Calculated properties

Crystal	Case	Method	Computed max. energy gap near EF [eV]	Computed ε(lowest unoccupied) − ε(highest occupied) [eV]
InSnSe3	neutral Sn-on-Se antisite defect in a sheet, supercell of 30 atoms	HISS	1.461	1.461